r²SCAN run on Sr3AlHO4 (I4/mcm), (112) surface, ending in half a plane of Sr4O2 over 2 O, from the bulk band edges finished: ionization potential (IP) = 3.14 eV
r²SCAN run on SrBON (P21/c), (001) surface, outermost layer O, subsurface O and Sr2B2N, from the bulk band edges finished: ionization potential (IP) = 5.12 eV
r²SCAN run on SrHf4(AsO4)6 (R-3), (01-12) surface, ending in As over O, from the bulk band edges finished: ionization potential (IP) = 8.11 eV
r²SCAN run on MgCa2Li4Si2N6 (C2/m), (001) surface, outermost layer Li2Si, subsurface N, from the bulk band edges finished: ionization potential (IP) = 3.61 eV
HSE06 run on Rb2LiLaB2O6 (P21/c), (10-2) surface, outermost layer Li, subsurface O, from the bulk band edges finished: ionization potential (IP) = 5.61 eV
r2SCAN+rVV10 run on W3Se4S2 (P-6m2), (0001) surface, outermost layer Se, subsurface W, Se and S, from the bulk band edges finished: ionization potential (IP) = 5.16 eV
HSE06 run on La3MnFeS7 (P63), (11-20) surface, ending in La over LaS2, from the bulk band edges finished: ionization potential (IP) = 4.50 eV
HSE06 run on LaY3O6 (C2), (20-1) surface, ending in LaO2 over Y2O, from the bulk band edges finished: ionization potential (IP) = 5.56 eV
r²SCAN run on GaAl3O6 (gallium aluminum oxide) (R-3), (10-11) surface, outermost layer AlO, subsurface O and AlO, from the bulk band edges finished: ionization potential (IP) = 7.38 eV
HSE06 run on Sr4Ga(CN2)N3 (P21/c), (010) surface, ending in half a plane of Sr over Sr, from the bulk band edges finished: ionization potential (IP) = 2.47 eV
r²SCAN run on LiMg4Os2H13 (lithium magnesium osmium hydride) (P63/mmc), (10-10) surface, outermost layer half a layer of Mg4H6, subsurface 4 H, from the bulk band edges finished: ionization potential (IP) = 5.12 eV
r2SCAN+rVV10 run on C4H4N4O2Zn (P21/c), (10-2) surface, ending in H over O, from the bulk band edges finished: ionization potential (IP) = 7.40 eV
r²SCAN run on calcium indate (CaIn2O4) (Fd-3m), (100) surface, outermost layer half a layer of Ca, subsurface 2 O, from the bulk band edges finished: ionization potential (IP) = 5.90 eV
r²SCAN run on CaGe4O9 (C2), (100) surface, ending in O over Ge (out of GeO), O (out of GeO) and O, from the bulk band edges finished: ionization potential (IP) = 8.45 eV
HSE06 run on MgCrO4 (C2/m), (001) surface, ending in O over Cr, from the bulk band edges finished: ionization potential (IP) = 9.02 eV
HSE06 run on Be4Te3Se (P-4m2), (001) surface, outermost layer half a layer of Be, subsurface Te, Be, Te, Be and Se, from the bulk band edges finished: ionization potential (IP) = 5.47 eV
HSE06 run on YPSe3S (P-1), (010) surface, outermost layer half a layer of S, subsurface Y, from the bulk band edges finished: ionization potential (IP) = 6.58 eV
HSE06 run on Pr4N2Te3 (Pnma), (001) surface, outermost layer Te, subsurface Pr, from the bulk band edges (remark: 4f levels left out) finished: ionization potential (IP) = 4.42 eV
r²SCAN run on PdSrTeO6 (P312), (11-20) surface, outermost layer half a layer of O, subsurface half a layer of O and O, from the bulk band edges finished: ionization potential (IP) = 7.32 eV
r²SCAN run on ScCa2SbO6 (P21/c), (001) surface, outermost layer 2 O, subsurface ScSb, from the bulk band edges finished: ionization potential (IP) = 6.57 eV
HSE06 run on Sn2Be2As3P (C2), (11-1) surface, outermost layer As, subsurface BeSn, from the bulk band edges finished: ionization potential (IP) = 5.22 eV
HSE06 run on Nd2Pt2O7 (Fd-3m), (331) surface, ending in O over 2 Pt (out of NdPt3), O and O, from the bulk band edges (remark: 4f levels left out) finished: ionization potential (IP) = 6.32 eV
r²SCAN run on melilite-type Be2Dy2GeO7, (101) surface, outermost layer Dy, subsurface O, from the bulk band edges (remark: 4f levels left out) finished: ionization potential (IP) = 6.79 eV
r2SCAN+rVV10 run on NaHoSe2 (sodium holmium selenide) (R-3m), (10-11) surface, outermost layer half a layer of Na, subsurface Se, from the bulk band edges (remark: 4f levels left out) finished: ionization potential (IP) = 5.20 eV
HSE06 run on SrCa3IrO6 (strontium calcium iridium oxide) (C2), (110) surface, outermost layer Sr, subsurface O, from the bulk band edges finished: ionization potential (IP) = 3.70 eV
r2SCAN+rVV10 run on SrCa4Se5 (strontium calcium selenide) (C2/m), (31-2) surface, outermost layer SrCa4Se5, subsurface SrCa4Se5, from the bulk band edges finished: ionization potential (IP) = 4.89 eV
r²SCAN run on tin dioxide (SnO2) (Pbcn), (110) surface, outermost layer O, subsurface Sn, O and O, from the bulk band edges finished: ionization potential (IP) = 7.81 eV [lab value: SnO2 (P42/mnm): ionisation energy = 8.6 eV]
r²SCAN run on barium nonahydridorhenate (BaReH9) (P63/mmc), (11-24) surface, outermost layer half a layer of H, subsurface H, half a layer of H, half a layer of H and BaReH, from the bulk band edges finished: ionization potential (IP) = 6.92 eV
r2SCAN+rVV10 run on Ba2Sr3Sb4 (P21/c), (010) surface, ending in Ba over Sr, from the bulk band edges finished: ionization potential (IP) = 2.66 eV
r²SCAN run on RuSeS (P213), (111) surface, outermost layer 3 S, subsurface Se, from the bulk band edges finished: ionization potential (IP) = 6.23 eV
r²SCAN run on SrSc2S4 (Pnma), (101) surface, ending in S over ScS, from the bulk band edges finished: ionization potential (IP) = 6.06 eV
r2SCAN+rVV10 run on C9H11Cd2NO13 (P-1), (001) surface, outermost layer half a layer of H, subsurface H2O, from the bulk band edges finished: ionization potential (IP) = 6.29 eV